monoclinic Y6S3Te5Se [No. 8] was studied in rev-vdW-DF2, where its volume equals 30.2 Å³ per atom.

monoclinic BaScAuTe3 [No. 11] was studied in DFT (r2SCAN), where its hole mass (harmonic mean over directions) equals 0.341 m_e.

Within rVV10, a 2D sheet of monoclinic Sn3Ge2S5Se5 [No. 8] (2 layers) (remark: doubtful) is found to have an electron affinity of 5.67 eV.

the hexagonal NpIrSn(10-10) surface [No. 189] (19.0 Å film) was studied in DFT (PBEsol), where its calculated band gap equals 0.00 eV.

Within hybrid DFT (HSE06), Zr substituting for Sc (site 1 of 3) in Sc6AlN7 [I4/mmm] (8.33% Zr) is found to have a calculated gap between filled and empty levels of 0.000 eV.

Within DFT (PBEsol), a neutral V vacancy (next to 8 V) in V8Rh [I4/mmm] (27-atom cell, Rh-rich) is found to have a formation energy of 2.77 eV.

the orthorhombic WTiO4(110) surface [No. 26] (7.2 Å film) was studied in DFT (r2SCAN), where its mean distance to the nearest neighbour equals 1.820 Å, its distance between the film's outermost nuclei equals 5.836 Å and its shortest distance between two atoms equals 1.771 Å.

Within DFT (r2SCAN), Cu substituting for Pt (site 1 of 3) in Sr2Pt4Zn3Ga [C222] (1 in 12) is found to have a substitution energy of 1.43 eV.

Cd2ZnS2Se [Cmc21] was studied in Stillinger-Weber (force field), where its volume equals 24.1 Å³ per atom.

Within vdW-DF2, the monoclinic Ti2TaMo6(001) surface [No. 12] (8.2 Å film) is found to have a work function of 4.06 eV.

orthorhombic Zn5Se2Te3 [No. 44] was studied in Stillinger-Weber (force field), where its lowest optical phonon at the zone centre (negative if imaginary) equals 55.76 cm⁻¹.

Within PET-MAD-S 1.6 (machine-learned potential), Sb substituting for P (next to 2 Hf and 4 Zr) in HfZr3P4 [Pm-3m] (1 in 16) is found to have a substitution energy of 2.08 eV.

tetragonal AuAg8 [No. 139] was studied in DFT-LDA (remark: doubtful: the k-mesh, or the interpolation on it, may be too coarse), where its density of states within about 0.2 eV of the Fermi level equals 0.258 states/eV per atom.

Within DFT (r2SCAN), a neutral sulfur vacancy defect (v_{S}) (site 2 of 2) in hexagonal RbKSc2S4 [No. 187] (32-atom cell) (remark: doubtful) is found to have a net spin moment of the cell of 0.219 μB and a largest spin moment on one atom of 0.017 μB.

The (110) surface of MnPd2Sn [Fm-3m] (8.9 Å film) was studied in hybrid DFT (HSE06), where its work function equals 4.35 eV.

Within DFT (PBEsol), the (100) surface of BaMnPF [P4/nmm] (5.9 Å film) is found to have a magnetic moment of 0.52 μB per atom.

Within DFT (r2SCAN), a neutral niobium vacancy defect (v_{Nb}) (site 1 of 4) in cubic TiNb15 [No. 221] (32-atom cell) is found to have a mean outward shift of the defect site's first shell of neighbours of -0.149 Å and a largest shift of a host atom of 0.149 Å.

A neutral P vacancy in PdMoP2 [P63/mmc] (32-atom cell) was studied in DFT (r2SCAN), where its density of states within about 0.4 eV of the Fermi level equals 0.369 states/eV per atom.

Within DFT (PBEsol), the rhombohedral Ga4AlN2As3(11-20) surface [No. 160] (7.3 Å film) is found to have an ionization energy of 5.10 eV.

the tetragonal MgLaRhSi2(100) surface [No. 119] (10.3 Å film) was studied in HISS (remark: doubtful: it includes the strain energy of another functional's geometry), where its surface energy equals 1.55 J/m².

Within DFT (r2SCAN), a sodium atom occupying a niobium lattice site (Na_{Nb}) in L10 NbIr (1 in 16) is found to have a substitution energy of 2.83 eV.

Within PET-MAD-S 1.6 (machine-learned potential), the rhombohedral FrKI2(10-10) surface [No. 166] (12.0 Å film) is found to have a surface energy of 0.22 J/m².

the hexagonal Sr2Au3Ga6(10-10) surface [No. 189] (6.8 Å film) was studied in r²SCAN+rVV10, where its calculated band gap equals 0.00 eV.

A lithium atom occupying a zinc lattice site (Li_{Zn}) in tetragonal Sc3ZnAl2 [No. 123] (1 in 4) was studied in rev-vdW-DF2, where its density of states within about 0.4 eV of the Fermi level equals 0.628 states/eV per atom.

Within DFT (r2SCAN), orthorhombic V5Ni [No. 65] is found to have a density of states within about 0.2 eV of the Fermi level of 1.088 states/eV per atom.

A molybdenum atom occupying a germanium lattice site (Mo_{Ge}) in hexagonal Ni2Ge [No. 194] (1 in 12) was studied in HSE12s, where its density of states within about 0.4 eV of the Fermi level equals 0.360 states/eV per atom.

monoclinic Ba3SrAu4Sn2 [No. 5] was studied in DFT-LDA (remark: doubtful: it includes the strain energy of another functional's geometry), where its formation energy equals -0.73 eV per atom.

Within optB88-vdW, the monoclinic Mg5YAg6(001) surface [No. 10] (7.1 Å film) (remark: doubtful: it includes the strain energy of another functional's geometry) is found to have a surface energy of 0.88 J/m².

Within hybrid DFT (HSE06), neutral platinum on the yttrium site (Pt_{Y}) in orthorhombic Y2RhPt5 [No. 55] (32-atom cell) is found to have a density of states within about 0.4 eV of the Fermi level of 0.649 states/eV per atom.

A neutral Ag vacancy (12-fold site) in ScAg8Zn4 [C2/m] (26-atom cell, from the pure elements) was studied in DFT (r2SCAN), where its formation energy equals 0.77 eV.

trigonal TiCoGe [No. 157] was studied in DFT-LDA, where its density of states within about 0.4 eV of the Fermi level equals 0.808 states/eV per atom, its spin polarisation near the Fermi level equals 1.21 % and its largest spin moment on one atom equals 0.086 μB.

A manganese atom occupying an iron lattice site (Mn_{Fe}) (site 2 of 2) in tetragonal Fe4CoNi15 [No. 123] (25% Mn) was studied in DFT-LDA, where its density of states within about 0.4 eV of the Fermi level equals 1.121 states/eV per atom, its spin polarisation near the Fermi level equals -44.16 %, its net spin moment of the cell equals 21.91 μB and its largest spin moment on one atom equals 3.127 μB.